HSE06 run on SCBO (I-42m) finished: calculated minimum direct band gap = 3.97 eV
HSE06 run on yttrium scandate (Ibca) finished: calculated minimum direct band gap = 5.64 eV
HSE06 run on Ga3IrO6 (P21/m) finished: calculated minimum direct band gap = 2.11 eV
HSE06 run on Hg2 O4 S4 (P-1) finished: calculated minimum direct band gap = 2.33 eV
HSE06 run on N4 Th1 Zr2 (Pnma) finished: calculated minimum direct band gap = 1.19 eV, crystal density = 8.40 g cm⁻³
HSE06 run on S1 Si1 Te1 (Cc) finished: calculated minimum direct band gap = 2.84 eV, calculated E_gap with SO coupling = 2.42 eV
HSE06 run on Cd1 Ni2 O4 (I41/amd) finished: calculated minimum direct band gap = 2.35 eV, crystal density = 6.40 g cm⁻³
HSE06 run on H2 S1 Th1 (Pmmn) finished: calculated minimum direct band gap = 2.64 eV, calculated E_gap with SO coupling = 2.58 eV
HSE06 run on In4SnSe2S6 (Cm) finished: calculated minimum direct band gap = 1.13 eV
r2SCAN+U run on Cu3 O6 W1 (Pa-3) finished: calculated minimum direct band gap = 1.98 eV
r2SCAN+rVV10 run on ordered Cd0.75Zn0.25Te (P3m1) finished: calculated minimum direct band gap = 1.19 eV
HSE06 run on Pt2In2O7 (Fd-3m) finished: calculated minimum direct band gap = 3.83 eV
HSE06 run on YIr2O6 (P-31m) finished: calculated minimum direct band gap = 0.92 eV, crystal density = 8.50 g cm⁻³, energy above the convex hull of competing phases = 99 meV/atom
HSE06 run on Ge1 S4 Se1 Zr2 (P21/m) finished: calculated minimum direct band gap = 1.14 eV, calculated E_gap with SO coupling = 1.13 eV
HSE06 run on BiScO4 (P2/c) finished: calculated minimum direct band gap = 2.65 eV
HSE06 run on Ba1 O6 Pb1 Ti2 (I4mm) finished: calculated minimum direct band gap = 3.64 eV, calculated E_gap with SO coupling = 3.24 eV